First-principles data

When the (111) surface of PtCrSbO6 (space group P42nm) is calculated with r²SCAN+U (remark: may be polar), the γ<sub>surf</sub> is 1.7 J/m^2.
When the (10-11) surface of Co2Sn3S3 (space group R-3) (no spin) is calculated with DFT-r2SCAN (remark: may be polar), the γ<sub>surf</sub> is 0.9 J/m^2.
We ran r²SCAN+rVV10 on the (001) surface of AuCl (space group I41/amd) and found that its γ<sub>surf</sub> is 0.2 J/m^2.
When a (100)-oriented surface of cubic ZrPbO<sub>3</sub> is calculated with DFT-r2SCAN (remark: perhaps lowered by a distortion), the γ<sub>surf</sub> is 1.0 J/m^2.
We ran DFT-r2SCAN on a (10-14)-oriented surface of Ni<sub>16</sub>Mn<sub>3</sub>Cr<sub>3</sub>Si<sub>7</sub> (space group R3m, no. 160) and found that its γ<sub>surf</sub> is 2.1 J/m^2.
We ran DFT-r2SCAN on a (010)-oriented surface of In<sub>9</sub>Cu<sub>4</sub>Nd<sub>11</sub> (space group Cmmm, no. 65) and found that its γ<sub>surf</sub> is 1.2 J/m^2.
We ran DFT-r2SCAN on the (100) surface of Sc6Ni2Rh (space group Immm) (no spin) and found that its γ<sub>surf</sub> is 1.6 J/m^2.
When the (100) surface of VFeSb (space group F-43m) is calculated with DFT-r2SCAN, the γ<sub>surf</sub> is 1.5 J/m^2.
When a (310)-oriented surface of Pm<sub>4</sub>Si<sub>3</sub> (space group I-43d, no. 220) is calculated with DFT-r2SCAN, the γ<sub>surf</sub> is 1.2 J/m^2.
When a (012)-oriented surface of BaNaPS<sub>4</sub> (space group P2<sub>1</sub>/m, no. 11) is calculated with r²SCAN+rVV10, the γ<sub>surf</sub> is 0.3 J/m^2.
When a (010)-oriented surface of Ti<sub>4</sub>GeSi<sub>7</sub> (space group I2<sub>1</sub>2<sub>1</sub>2<sub>1</sub>, no. 24) is calculated with DFT-r2SCAN, the γ<sub>surf</sub> is 1.9 J/m^2.
We ran DFT-r2SCAN on a (111)-oriented surface of Cu<sub>2</sub>Y<sub>3</sub> (space group Cmmm, no. 65) and found that its γ<sub>surf</sub> is 1.1 J/m^2.